Q: What does rev-vdW-DF2 give for the band of the symmetric N-C stretch of CH3 bonded to N (mixed with the rock of CH3 bonded to N; one mode per cell) at the reacting site after the step O-H* + SiMe2(NMe2)2 → O-SiMe2(NMe2)* + HNMe2 on α-cristobalite SiO₂(101) with a single-silanol density of 4.9 nm⁻² (lateral cell size 1.6 nm²) (remark: the product may have lower forms)?
A: The average interatomic distance in the bonds that stretch is 1.475 Å.